rVV10 run on Heusler Mn2VGa (space group Fm-3m) finished: net moment = 0.49 μB per atom [lab value: saturation moment per atom 0.47 μB (L21, at 4.2 or 5 K)]